According to vdW-DF2, BaSrV2O7 [C2] (remark: doubtful: the cell and its end members may not have kept one structure) has a mixing energy relative to Sr2V2O7 and Ba2V2O7 in the C2/m structure of -1.362 meV per atom.